Calculated properties

Calculations on tetragonal Cd2Zn3Te5 (I-4m2) with HSE06 hybrid DFT (remark: without LO-TO splitting) yield a highest zone-center phonon frequency of 191 cm⁻¹.